{"compound": "ordered Mg0.5Cd0.25Zn0.25O", "space_group": "I-42m, #121", "method": "DFT-PBEsol", "a-axis length [Å]": 4.718, "c lattice constant [Å]": 9.192, "mass density [g cm⁻³]": 4.713, "mean nearest-neighbour distance [Å]": 2.002}
{"compound": "alpha-GeTe", "space_group": "R3m, #160", "method": "DFT-r2SCAN", "a-axis length [Å]": 4.187, "c lattice constant [Å]": 11.03, "mass density [g cm⁻³]": 5.955, "mean nearest-neighbour distance [Å]": 2.815, "shortest Ge–X distance (X in the first shell) [Å]": 2.815, "maximum distance from Ge to its first-shell neighbors [Å]": 3.293, "experiment": "a = 4.17, c = 10.66 Å (rhombohedral), density 6.19 g/cm³ (rhombohedral)"}
{"compound": "Cu3VS2Te2", "space_group": "Cmm2, #35", "method": "DFT-r2SCAN", "a-axis length [Å]": 7.799, "b-axis length [Å]": 8.202, "c lattice constant [Å]": 5.619, "mass density [g cm⁻³]": 5.182, "mean nearest-neighbour distance [Å]": 2.323}
{"compound": "Rb5AuI4", "space_group": "I4/mmm, #139", "system": "(001) in-plane biaxial strain of +1.5%", "method": "DFT-r2SCAN", "a-axis length [Å]": 5.265, "c lattice constant [Å]": 36.49, "mass density [g cm⁻³]": 3.717, "mean nearest-neighbour distance [Å]": 3.620, "shortest I–X distance (X in the first shell) [Å]": 3.617, "maximum distance from I to its first-shell neighbors [Å]": 3.724}
{"compound": "ScZr2Ga6", "space_group": "P6/mmm, #191", "method": "DFT-r2SCAN", "a-axis length [Å]": 7.100, "c lattice constant [Å]": 3.674, "mass density [g cm⁻³]": 6.684, "mean nearest-neighbour distance [Å]": 2.575}
{"compound": "ordered Si0.5Sn0.5", "space_group": "P3m1, #156", "method": "DFT-PBEsol", "a-axis length [Å]": 4.198, "c lattice constant [Å]": 10.54, "mass density [g cm⁻³]": 4.548, "mean nearest-neighbour distance [Å]": 2.554, "shortest Si–X distance (X in the first shell) [Å]": 2.502, "maximum distance from Si to its first-shell neighbors [Å]": 2.609}
{"compound": "CoAl2", "space_group": "P-62m, #189", "method": "DFT-r2SCAN", "a-axis length [Å]": 6.861, "c lattice constant [Å]": 2.815, "mass density [g cm⁻³]": 4.902, "mean nearest-neighbour distance [Å]": 2.469}
{"compound": "ZrGaAl2", "space_group": "Fmmm, #69", "method": "DFT-r2SCAN", "a-axis length [Å]": 5.529, "b-axis length [Å]": 5.534, "c lattice constant [Å]": 9.129, "mass density [g cm⁻³]": 5.111, "mean nearest-neighbour distance [Å]": 2.764, "Zr–neighbour distance averaged over the 12 closest atoms [Å]": 2.925}
{"compound": "rutile NbO2", "space_group": "P4_2/mnm, #136", "system": "at a pressure of 2.5 GPa", "method": "DFT-r2SCAN", "a-axis length [Å]": 4.929, "c lattice constant [Å]": 2.880, "mass density [g cm⁻³]": 5.929, "mean nearest-neighbour distance [Å]": 1.999, "mean Nb-site bond distance (CN = 6) [Å]": 2.046, "experiment": "NbO2 (rutile type, P42/mnm) at ambient pressure: a = 4.84, c = 2.99 Å (powder), density 5.9 g/cm³"}
{"compound": "alpha-CO", "system": "at a pressure of 1 GPa", "method": "HSE06+D3", "a-axis length [Å]": 5.302, "mass density [g cm⁻³]": 1.248, "mean nearest-neighbour distance [Å]": 1.131, "shortest O–X distance (X in the first shell) [Å]": 1.131, "maximum distance from O to its first-shell neighbors [Å]": 1.131, "experiment": "CO (α, P213) at ambient pressure: a = 5.63 Å (solid, below 61.5 K), density 1.028 g/cm³ (21 K)"}
{"compound": "GeSi3C3Sn", "space_group": "Cm, #8", "system": "(010) in-plane biaxial strain of -0.5%", "method": "DFT-r2SCAN", "a-axis length [Å]": 6.755, "b-axis length [Å]": 6.886, "c lattice constant [Å]": 5.739, "mass density [g cm⁻³]": 4.707, "mean nearest-neighbour distance [Å]": 1.995, "shortest Ge–X distance (X in the first shell) [Å]": 2.245}
{"compound": "CrRh4", "space_group": "I4/m", "method": "DFT-r2SCAN", "a-axis length [Å]": 5.987, "c lattice constant [Å]": 3.805, "mass density [g cm⁻³]": 11.29, "mean nearest-neighbour distance [Å]": 2.668, "shortest Cr–X distance (X in the first shell) [Å]": 2.668, "maximum distance from Cr to its first-shell neighbors [Å]": 2.685}